| compound | space group | system | method | remark | result |
|---|---|---|---|---|---|
| monoclinic hafnium(IV) oxide | P2_1/c, #14 | tungsten replacing hafnium paired with magnesium replacing hafnium, charge -1, spin 1/2, about C1 symmetry, nucleus: Hf with 7 O at 2.04 to 2.23 Å, 3.42 Å from the atom with the most spin | DD-PBE0 on HSE06 geometries | hardly checked against measurements for such a metal; the isotropic part lacks core polarization | A_iso(¹⁷⁷Hf) 22.8 MHz; ¹⁷⁷Hf anisotropic hyperfine parameter b (A∥ = a + 2b) 0.84 MHz |
| Ga on W's site in amorphous W39Si23N38 | - | mean over sites | RPBE on r2SCAN geometries | not checked against measurements; a learned potential made the glass | E_sub with μ_Ga and μ_W set to the bulk elements 0.41 eV |
| reactant complex of the gas-phase abstraction W((CH3)3CN)2(N(CH3)2)2 + CH3 → W((CH3)3CN)2(CH3NCH2)(N(CH3)2) + CH4 | - | doublet | ωB97X-D3(BJ) | - | length of the C–H bond that is cleaved in the reaction 1.11 angstrom; C–H Mayer BO (bond cleaved in the reaction) 0.96; distance between the C and H atoms that become bonded in the reaction 3.12 angstrom; C-H Mayer bond order (bond formed by the reaction) 0.00 |
| the first transition state in the aqueous oxidation of the Si-Si bond of SiH2(SiH3)-SiH3 (a cluster model of silicon) by HO2⁻ | - | 4 further explicit waters, etchant at 1 mol/L, multistep oxidation; at this point: Si-O forms | ωB97M-V/SMD//B3LYP-D4 | - | Wiberg bond order (WBO) of the silicon–silicon bond to the leaving group 0.99; intrinsic atomic orbital (IAO) charge on the Si center 0.20 e; net atomic charge of the leaving Si from IAO population analysis 0.45 e |
| N on O's site in a stack of amorphous HfO2 between Pt(111) electrodes | - | 8.9 Å from the electrode's outer plane at interface 1, in the amorphous HfO2, at a site bonded to 4 Hf, 9.9×10¹³ per cm² | r2SCAN meta-GGA | one site in one model | charge state at the electrode Fermi level -1 e; electron transfer to the electrode from the defect (QTAIM/Bader), number of electrons -0.40; Bader partial charge of N -1.74 e; shortest bond distance from the N atom, to a neighboring Hf 2.060 angstrom |
| wurtzite aluminium nitride | - | germanium replacing aluminum paired with germanium replacing aluminum, charge -1, spin 1/2, about Cs symmetry, nucleus: Ge with 4 N at 1.88 to 2.01 Å, part of the defect and with the most spin | PBEsol on HSE06 geometries | this charge is never the stable one; the isotropic part lacks core polarization | a_iso(⁷³Ge) -591 MHz; ⁷³Ge dipolar hyperfine constant T (A∥ = a_iso + 2T) -6.28 MHz |
| A-lanthanum sesquioxide | - | tin replacing lanthanum, net spin 1 μB at charge 0 and 0 μB at charge -1 | HSE06 hybrid DFT | one charge is never the lowest (negative U); the host also self-traps holes; such values missed their lab check | emission FWHM at 0 K for hole capture in charge state -1 0.49 eV |
| amorphous 3:1:1 indium-gallium-zinc oxide | - | In atom (bonded to 4 O; to 5 O without the defect; 2.46 Å from the defect) at an O vacancy holding two H (charge +2; as one H on metal and a hydroxyl; the missing O was bonded to 4 In; nearest metals In at 2.1 Å, In at 2.5 Å, In at 2.6 Å, In at 3.1 Å and In at 3.7 Å) | HSE06 on r2SCAN geometries | such values missed their lab check, which had only other elements; a learned potential made the glass | QCC C_Q for In-115 -294 MHz |
| amorphous oxide of Ga and Zn in the atomic ratio 1:2 | - | Ga atom (bonded to 4 O; 2.62 Å from the defect) at interstitial H (charge +1; as a hydroxyl; nearest metals Zn at 2.4 Å, Zn at 2.4 Å, Zn at 2.4 Å, Ga at 2.6 Å and Zn at 2.8 Å) | LAK on r2SCAN geometries | such values missed their lab check; a learned potential made the glass; includes a lasting rearrangement of the glass | ⁷¹Ga QCC (C_Q) 9.8 MHz |
| gas-phase dissociative electron attachment e⁻ + AsMe2(NiPr2) → AsMe2 + NiPr2⁻ | - | - | B2GP-PLYP-D3(BJ)//ωB97X-D3(BJ) | not checked against measurements | thermodynamic threshold (T = 0 K) 1.64 eV |
| aluminium antimonide (AlSb) | F-43m, #216 | silicon replacing aluminum, charge -1, Si relaxed off the site, like an interstitial beside a vacancy, no free-carrier scattering, 1e20 defects/cm³ | PBEsol (partly with r2SCAN force constants) + T-matrix and Boltzmann transport | the same calculation in r2SCAN missed its lab check on dopants that give free carriers; the defect's scattering is probably a little low; from a small supercell, whose images affect the defect strongly | phononic thermal conductivity kph at 200 K 18.4 W/(m K); phononic thermal conductivity kph at 400 K 11.0 W/(m K); phononic thermal conductivity kph at 600 K 8.08 W/(m K) |
| tungsten silicide (WSi2) | I4/mmm, #139 | vanadium replacing silicon, rich limits set by the pure elements or spontaneous vacancies, ignoring other compounds | optB86b-vdW on r2SCAN geometries | not checked against measurements; may not be converged with the cell's size | V impurity formation energy in the W-rich limit, referenced to bulk V 1.33 eV; V impurity formation energy in the Si-rich limit, referenced to bulk V 1.79 eV |